First-principles data

MgCdSc4Se8 (F-43m) by PET-OMat-S (machine-learned potential) (remark: without LO-TO splitting) => highest-frequency Γ mode without LO–TO splitting 284 cm-1
Mg3CdO4 (#221), at a pressure of 6 GPa by HSE06@PBE => calculated direct band gap 5.104 eV